When Ir$_{4}$Hg$_{2}$Al$_{3}$ in I4/mmm, No. 139 is calculated with DFT (r2SCAN), the magnetization M is 0.00 μ_B/atom. When PbCr$_{2}$Sn$_{3}$O$_{8}$(PO$_{4}$)$_{4}$ in P1, No. 1 is calculated with r2SCAN+rVV10, the magnetization M is 0.00 μ_B/atom. We ran DFT (r2SCAN) on MgPd2Pb in I4/mmm and found that its magnetization M is 0.00 μ_B/atom. When Ti2AuC in P4/nmm is calculated with DFT (LDA), the magnetization M is 0.00 μ_B/atom. When Tl3InTiGeO10 in Pmc21 is calculated with hybrid DFT (HSE06), the magnetization M is 0.00 μ_B/atom. We ran DFT (r2SCAN) on strontium orthogermanate in I4/mmm, No. 139 and found that its magnetization M is 0.00 μ_B/atom. When ordered Mg$_{0.8}$Cd$_{0.2}$S in I4/m, No. 87 is calculated with DFT (r2SCAN), the magnetization M is 0.00 μ_B/atom. When ordered Sc$_{0.5}$Al$_{0.5}$N in P6$_{3}$mc, No. 186 is calculated with DFT (r2SCAN), the magnetization M is 0.00 μ_B/atom.